Calculated properties

compound & system & theory & maximum restoring force on the F atom [eV/Å] & height gained by the fluorine atom at the force maximum [Å] & ejection angle from the surface normal as the F clears the surface [°] & E$_{kin}$,∥(F) on clearing the surface [eV] & kinetic energy in the slab upon escape of the fluorine atom [eV] & largest slab-atom displacement at the moment the ejected F comes clear [Å] \\
\hline
(111)-oriented aluminum with 3.6 × 10¹⁴ fluorine atoms/cm² added to its bare surface & recoil ejection of F from the surface, 0.83 nm² slab at 0 K, outermost F with 1 bond to substrate Al, launched at 7.732 eV along the outward normal, single run & r²SCAN molecular dynamics & 4.12 & 0.45 & 16 & 0.09 & 0.49 & 1.03 \\